Task: estimate the r2SCAN result for ThPd6Pb [P4/mmm].
Answer: ε″ (interband, 3 eV) 16 and ε″ (interband, 5 eV) 9.0

Q: What does r2SCAN give for La2Cu2Ag [Cmmm]?
A: The C11 is 89.3 GPa, the C12 is 54.6 GPa, the C13 is 52.2 GPa, the C22 is 71.7 GPa, the C23 is 42.4 GPa and the C33 is 74.6 GPa.

Q: What does r2SCAN give for Sm2Ru5Ga9 [I4/mmm]?
A: The incompressibility is 149 GPa.

Q: What does r²SCAN+U give for monoclinic BaZnCoF6 [#15]?
A: The net magnetic moment μ is 0.33 Bohr magnetons per atom.